Simulation summary

crystal; case; theory; remark; result
slab model of the tetragonal HfO2 (100) surface (P42/nmc, free-standing, 5 cation layers); indexed on a 3.6 × 3.6 × 5.2 Å cell, bare; r²SCAN+rVV10; not checked against measurements; "effective coordination number (ECN) in cation layer 1 from the surface, top and bottom averaged 5.7; effective coordination number (ECN) in cation layer 2 from the surface, top and bottom averaged 7.1; effective coordination number (ECN) in cation layer 3 from the surface, top and bottom averaged 6.2"
a free-standing (011) film of 8 cation layers cut from polar orthorhombic (Pca21) ZrO2; polar axis c, with 1 × (O²⁻ added on the positive face and O²⁻ taken off on the negative face) per 38 Å² cell; r²SCAN+rVV10; "not checked against measurements; it may have no barrier to the lower form; only metastable"; "effective coordination number in cation layer 1, counted from the positively polarized surface 4.3; effective coordination number in cation layer 2, counted from the positively polarized surface 6.1; effective coordination number in cation layer 3, counted from the positively polarized surface 7.1; effective coordination number in cation layer 4, counted from the positively polarized surface 7.0; effective coordination number in cation layer 5, counted from the positively polarized surface 6.9; effective coordination number in cation layer 6, counted from the positively polarized surface 6.3"
free-standing (110) slab of polar orthorhombic (Pca21) Hf0.5Zr0.5O2 with 8 cation layers; polar axis c, Hf and Zr in alternate planes, with 3 × (O replaced by 2 F) on each face per 37 Å² cell; r²SCAN+rVV10; "not checked against measurements; it may have no barrier to the lower form; only metastable"; "effective coordination number (ECN) in cation layer 1 from the surface, top and bottom averaged 5.7; effective coordination number (ECN) in cation layer 2 from the surface, top and bottom averaged 6.9; effective coordination number (ECN) in cation layer 3 from the surface, top and bottom averaged 6.85; effective coordination number (ECN) in cation layer 4 from the surface, top and bottom averaged 6.6"